First-principles data

Compound  Symmetry  Functional  Remark  Surface energy σ [J m⁻²]
In4Te (3 2 1) surface  I4/m, #87  r²SCAN+rVV10  perhaps lowered by a distortion  0.30
CaAg3Ga2 (2 2 1) surface  Cmmm, #65  r²SCAN  -  0.89